When AuRbBrCl$_{2}$ in C2/m, no. 12 is calculated with r2SCAN+rVV10, the electron effective mass along the c axis is 0.14 m_0 and the m$_{e}$* along b is 0.37 m_0.
When OsICl6 in C2/m is calculated with r2SCAN+rVV10, the conduction-band effective mass at 12° from the normal to the (001) plane is 1.4 m_0, the electron mass 12° off the a-axis is 2.3 m_0 and the m$_{e}$* along b is 18 m_0.
When CrAl$_{3}$O$_{6}$ in R3, no. 146 is calculated with r2SCAN+U, the conduction-band effective mass parallel to the ab plane is 30 m_0 and the electron effective mass along the c axis is 20 m_0.
We ran r2SCAN+rVV10 on HAs2PO6 in P21/c and found that its effective electron mass at 11° to the c direction is 0.75 m_0, its CB effective mass m$_{e}$* at 11° from the a* direction is 1.4 m_0 and its m$_{e}$* along b is 4.1 m_0.
We ran r2SCAN+rVV10 on C$_{10}$H$_{10}$F$_{6}$O in P$\bar{1}$, no. 2 and found that its electron mass 4° off the a-axis is 2.8 m_0 and its electron effective mass at 6° from the b axis is 12 m_0.
When Sr$_2$Cu(BO$_3$)$_2$ in P2$_1$/c is calculated with r²SCAN, the m$_{e}$* along b is 4.5 m_0 and the electron effective mass along the c axis is 9.4 m_0.
We ran r2SCAN+rVV10 on In$_{2}$Tl$_{3}$KBr$_{6}$ in C2/m, no. 12 and found that its m$_{e}$* at 14° from [10$\bar{1}$] is 0.37 m_0 and its electron effective mass perpendicular to that direction is 0.41 m_0.
We ran r²SCAN on SmPm$_{3}$Na$_{4}$S$_{8}$ in R$\bar{3}$m, no. 166 and found that its conduction-band effective mass parallel to the ab plane is 0.52 m_0 and its electron effective mass along the c axis is 0.72 m_0.
We ran r²SCAN on V$_{2}$SrNa$_{2}$O$_{7}$ in R32, no. 155 and found that its conduction-band effective mass parallel to the ab plane is 24 m_0 and its electron effective mass along the c axis is 4.0 m_0.
When melilite-type MgBa$_{2}$Ge$_{2}$O$_{7}$ is calculated with r²SCAN, the conduction-band effective mass parallel to the ab plane is 0.42 m_0 and the electron effective mass along the c axis is 0.45 m_0.
When C15H17ClO in P21 is calculated with r2SCAN+rVV10, the m$_{e}$* at 17° from [10$\bar{1}$] is 2.9 m_0, the m$_{e}$* along b is 13 m_0 and the m$_{e}$* at 7° from [101] is 14 m_0.
We ran r2SCAN+rVV10 on TmTb$_{2}$K$_{3}$Se$_{6}$ in C2/m, no. 12 and found that its a-axis electron effective mass is 0.45 m_0, its m$_{e}$* along b is 0.45 m_0 and its effective mass of electrons along the ab-plane normal is 0.71 m_0.